When the TaCoAl₂ (110) surface (space group P4/mmm) (8.0 Å film) is calculated with PBEsol, the net magnetic moment μ is 0.1 μB per atom.

We ran r2SCAN on Sc₂IrRhPt₂Zn₂ (space group P4̄m2) and found that its electronic density of states near the Fermi level (within about 0.4 eV) is 0.364 states/eV per atom and its E_mix (ref. ScRhPtZn and ScIrPtZn, both F4̄3m) is -0.566 meV per atom.

We ran HSE06 on the NbRh (010) surface (space group P2₁/m) (6.8 Å film) and found that its calculated band gap Eg is 0.0 eV. In the lab, bulk NbRh (L1_0, P4/mmm) shows a band gap of 0 eV (a metal, no gap).

We ran LDA on Ti substituting for V in VIr3 (space group Pm-3m) (1 in 8) and found that its electronic density of states near the Fermi level (within about 0.4 eV) is 0.628 states/eV per atom.

When the Ba₄SbTe₂Cl (100) surface (space group I4/mmm) (3.4 Å film) is calculated with r2SCAN, the electron affinity (EA) is 1.8 eV.

When Tl₂Cr₂PbO₈ (space group R3̄m) is calculated with revPBE0, the calculated maximum gap around the Fermi energy is 4.384 eV and the calculated energy gap between occupied and unoccupied states is 4.384 eV.

When the point defect Al_Ga in Au₂GaSn₂ (space group Cmc2₁) (1 in 6) is calculated with r2SCAN, the electronic density of states near the Fermi level (within about 0.4 eV) is 0.264 states/eV per atom.

When SnSbTe₃ (space group P2₁/m) is calculated with optPBE-vdW (remark: doubtful: it includes the strain energy of another functional's geometry), the formation energy is -0.1 eV atom⁻¹.

We ran PBEsol on the Ni₃Te₂Se₄ (110) surface (space group C2/m) (10.8 Å film) and found that its electronic density of states near the Fermi level (within about 0.2 eV) is 0.649 states/eV per atom.

When the CaAgAsO₄ (100) surface (space group I4̄) (11.1 Å film) is calculated with PBEsol, the γ_surf is 0.4 J m⁻².

When the CoCu₅Al (100) surface (space group I4mm) (6.5 Å film) is calculated with HSE06, the electronic density of states near the Fermi level (within about 0.2 eV) is 0.222 states/eV per atom, the spin polarization ratio near the Fermi energy is -9.00 % and the maximum local spin moment is 2.227 μ_B.

When Te substituting for S (site 4 of 4) in MgPb4S4Se (space group Cm) (1 in 12) is calculated with r2SCAN, the unit-cell edge length a is 7.239 Å, the b is 4.174 Å, the lattice parameter c is 17.47 Å, the mean dopant–neighbour distance over the 6 closest atoms is 3.088 Å and the relative change in volume per atom is 2.817 %.